DFT results

Cu2ZnGeTe4 (Ama2) was studied in BLYP (remark: doubtful: it includes the strain energy of another functional's geometry), where its energy relative to the ordered I-42m structure equals 0.072 meV/atom. Within r²SCAN, Cu2MgCl4 (Ama2) (remark: doubtful: it includes the strain energy of another functional's geometry) is found to have an energy relative to the ordered I-42m structure of 17.27 meV/atom. BeCu2SiSe4 (Pmm2) was studied in BEEF-vdW, where its energy relative to the ordered I-42m structure equals 32.18 meV/atom. Zn2CrS4 (P1) was studied in r2SCAN+rVV10 (remark: not the ground state; doubtful: it includes the strain energy of another functional's geometry), where its energy relative to the ordered I-42m structure equals 115.0 meV/atom. LiNaAl2Se4 (Amm2) was studied in M06-SX (remark: doubtful: it includes the strain energy of another functional's geometry), where its energy relative to the ordered I-42m structure equals 6.772 meV/atom. Within LDA, AgHg2InSe4 (C2) (remark: doubtful: it includes the strain energy of another functional's geometry) is found to have an energy relative to the ordered I-42m structure of 1.993 meV/atom. MgCu2GeTe4 (Pmm2) was studied in PET-OMat-S (machine-learned potential), where its energy relative to the ordered I-42m structure equals 17.80 meV/atom. Within HSE, Cd3HgTe4 (Amm2) is found to have an energy relative to the ordered I-42m structure of -0.526 meV/atom. Within TM, Cu3AsSe4 (Pc) (remark: doubtful: it includes the strain energy of another functional's geometry) is found to have an energy relative to the ordered I-42m structure of 22.80 meV/atom. Within r²SCAN, Rb2CdPbTe4 (P4/nbm) is found to have an energy relative to the ordered I-42m structure of 3.968 meV/atom. Within r²SCAN, Ag3BiO4 (P1) (remark: doubtful: it includes the strain energy of another functional's geometry) is found to have an energy relative to the ordered I-42m structure of -66.36 meV/atom. Within vdW-DF2, In4PAsSb2 (Aem2) (remark: doubtful: it includes the strain energy of another functional's geometry) is found to have an energy relative to the ordered I-42m structure of -10.38 meV/atom.